Calculated properties

3C-Ag / rVV10 / density of states N(E) averaged over approximately EF ± 0.2 eV: 0.261 states/eV per atom / mean carrier speed at the Fermi energy: 14.28 10⁵ m/s